Rb2MgCdF6 (Fm-3m)
functional: GGA-PBEsol
CBM effective mass: 0.51 m₀

As2S2Se (P21/c)
functional: HISS
CBM effective mass: 0.54 m₀

strontium metasilicate (Pna21)
functional: GGA-PBEsol
CBM effective mass: 0.49 m₀

K2SBr3Cl3 (Fmm2)
functional: TPSS
CBM effective mass: 0.50 m₀

ZrSSe (P2/m), freestanding sheet, 2-layer slab
functional: rVV10
CBM effective mass: 0.40 m₀

Cs2CaI3Cl (Immm)
functional: r²SCAN
CBM effective mass: 0.36 m₀

Ag4AlGaB2S8 (C2)
functional: GGA-PBEsol
remark: doubtful: it relaxed to a cell whose proportions differ from the given one's by over 8%
CBM effective mass: 0.21 m₀

In3WO3F3 (R3)
functional: GGA-PBEsol
CBM effective mass: 0.54 m₀